Computed values

r2SCAN+rVV10 run on OSG (SiCOH) with two methyl groups per three Si atoms (modeled as Si27C18O45H54), reaction Si-O + CH3OH → Si-OCH3 + H-O of one molecule with one Si-O bond, single 1.63 Å bond picked for low TS energy, attacked Si 4-fold coordinated by O, leaving O 2-fold coordinated by Si, bond angle at that O 134° (remark: not checked against measurements; the glass is a bond-switching model) finished: E(pre-reaction complex) − E(empty glass) − E(free molecule) = -0.53 eV